First-principles data

We ran PBE0@PBE on ZnMgGeSiO6 [R3] and found that its calculated bandgap is 5.98 eV.